compound	space group	theory	cohesive energy [eV/atom]	measured
SrLiBi	P-6m2	AFQMC	2.844	-
TlBiTe2	R3m	AFQMC	2.751	-
BaSr2Bi2	P-3m1	AFQMC	3.114	-
wurtzite AlP	P6₃mc	AFQMC	4.313	AlP (F-43m): cohesive energy = 193 kcal/mol, or 4.18 eV per atom